compound & symmetry & case & functional & remark & result \\
\hline
vanadium nitride (VN) & P$\bar{6}$m2, No. 187 & vacancy-mediated zinc diffusion, occupying the N lattice site, associated with a missing N atom & optB86b-vdW on r²SCAN geometries & not checked against measurements; an upper bound; a structure wasn't relaxed in its final electronic state; activation energies built on it missed their lab check & in-plane migration barrier, (001) plane 2.76 eV; upper bound on the migration barrier for three-dimensional diffusion 4.14 eV; highest transition-state energy among the impurity hops, referenced to the ground-state impurity–vacancy complex 0.37 eV \\
diffusion of the Si vacancy along the coincidence interface of Si-terminated CoSi2(111) with N-terminated wurtzite AlN(000-1) & - & commensurate 9:13 interface supercell, rotated 13.9°, AlN strained 0.7%/0.7% & RPBE & the same calculation in r2SCAN missed its lab check; an idealized interface & activation energy for migration along [$\bar{1}$01] 1.70 eV; activation energy for migration along [1$\bar{2}$1] 1.70 eV; lowest activation energy for migration along the boundary minus that in the bulk 0.06 eV; migration barrier in the easiest direction minus the bulk's, plus the segregation energy -1.73 eV \\
diffusion of the Cu vacancy in bulk θ-CuAl2 & - & - & RPBE+D4 & the same calculation in r2SCAN missed its lab check & barrier to migration 0.69 eV \\
diffusion of the O vacancy along the (01-12) twin boundary in corundum Al2O3 & - & net charge 0 e & DD-PBE0 & the same calculation in r2SCAN missed its lab check; not relaxed in its magnetic state & activation energy for migration along [01$\bar{1}$$\bar{1}$] 3.66 eV; lowest activation energy for migration along the boundary minus that in the bulk -1.27 eV; migration barrier in the easiest direction minus the bulk's, plus the segregation energy -1.39 eV \\
Al3Sc & Pm-3m & Ca migration by the vacancy mechanism, on Al's site, paired with a vacancy of Al & r2SCAN & not checked against measurements; activation energies built on it missed their lab check & migration barrier in all three dimensions 1.53 eV; highest transition-state energy among the impurity hops, referenced to the ground-state impurity–vacancy complex 1.53 eV \\
Ni2Si & Pnma & Nb migration by the interstitial mechanism, axes b < a < c & r2SCAN & not checked against measurements; the whole cell distorts, so it may depend on the cell's size & E$_m$ along [010] 1.68 eV; migration barrier in all three dimensions 2.40 eV; transition-state solution energy of Nb, highest saddle, vs. elemental bulk Nb 5.39 eV \\
boundary diffusion of interstitial C along the [001]-axis Σ5 (210) symmetric tilt grain boundary in CsCl-type RuAl & - & - & PBEsol & not checked against measurements & activation energy for migration along [001] 0.81 eV; activation energy for migration along [1$\bar{2}$0] 2.38 eV; lowest activation energy for migration along the boundary minus that in the bulk -0.92 eV; migration barrier in the easiest direction minus the bulk's, plus the segregation energy -1.59 eV \\
diniobium nitride (Nb$_2$N) & P$\bar{3}$1m, No. 162 & vacancy-mediated lithium diffusion, occupying the Nb lattice site, associated with a missing Nb atom & PBEsol on r²SCAN geometries & not checked against measurements; activation energies built on it missed their lab check & in-plane migration barrier, (001) plane 3.14 eV; upper bound on the migration barrier for three-dimensional diffusion 3.58 eV; highest transition-state energy among the impurity hops, referenced to the ground-state impurity–vacancy complex 1.46 eV \\
tungsten (W) & Im$\bar{3}$m, No. 229 & vacancy-mediated vanadium diffusion on the tungsten sublattice, path: the lowest for long-range travel & RPBE & - & activation barrier for hopping 1.77 eV \\
ruthenium monosilicide (RuSi) & Pm$\bar{3}$m, No. 221 & vacancy-mediated tin diffusion, initial configuration Sn on Ru site plus V(Ru), ground-state pair has Sn shifted to the Si site & optB86b-vdW on r²SCAN geometries & not checked against measurements; an upper bound; activation energies built on it missed their lab check & migration barrier in all three dimensions 3.19 eV; highest transition-state energy among the impurity hops, referenced to the ground-state impurity–vacancy complex 1.18 eV \\
NiSi & Pnma & Cd migration by the interstitial mechanism, axes b < a < c & optB86b-vdW on r²SCAN geometries & not checked against measurements & E$_m$ along [010] 2.11 eV; migration barrier in all three dimensions 2.56 eV; transition-state solution energy of Cd, highest saddle, vs. elemental bulk Cd 5.50 eV \\
diffusion of the W self-interstitial along the coincidence interface of tetragonal WSi2(110) with Ta-terminated WC-type TaN(0001) & - & commensurate 4:9 interface supercell, rotated 0.2°, TaN strained 3.1%/2.3% & PBEsol & the same calculation in r2SCAN missed its lab check; an idealized interface; may depend on the cell's width; the defect's lowest form includes an antisite, and might come apart; a path might leave an antisite behind & activation energy for migration along [$\bar{1}$11] 3.09 eV; in-plane migration barrier perpendicular to [$\bar{1}$11] 3.09 eV; lowest activation energy for migration along the boundary minus that in the bulk 1.51 eV; migration barrier in the easiest direction minus the bulk's, plus the segregation energy -3.03 eV \\
titanium (Ti) & P6$_3$/mmc, No. 194 & Rh$_{i}$ migration & RPBE on r²SCAN geometries & not checked against measurements; activation energies built on it missed their lab check & migration barrier in all three dimensions 0.23 eV \\
titanium disilicide (TiSi$_2$) & Cmcm, No. 63 & titanium vacancy hopping, diffusion of the host species, axis order a < c < b & optB86b-vdW on r²SCAN geometries & not checked against measurements; an upper bound; activation energies built on it missed their lab check & in-plane migration barrier, (010) plane 5.35 eV; upper bound on the migration barrier for three-dimensional diffusion 6.56 eV \\
tetragonal germanium dioxide & - & Au$_{i}$ migration, path: the lowest for long-range travel along one line, charge +3 & PBEsol & not checked against measurements & activation barrier for hopping 0.81 eV; volume of migration, defined as +∂E$_m$/∂p 2.5 Å3; slope of migration energy vs. tensile biaxial strain in the (001) plane -315 meV/%; change in migration barrier per unit tensile strain, uniaxial stress along [100] -78 meV/% \\
Re & P63/mmc & Pd migration by the vacancy mechanism, on Re's site, paired with a vacancy of Re & PBEsol on r²SCAN geometries & not checked against measurements & in-plane migration barrier, (001) plane 1.96 eV; upper bound on the migration barrier for three-dimensional diffusion 2.01 eV; highest transition-state energy among the impurity hops, referenced to the ground-state impurity–vacancy complex 1.96 eV; impurity–vacancy binding energy (positive if attractive) 0.11 eV \\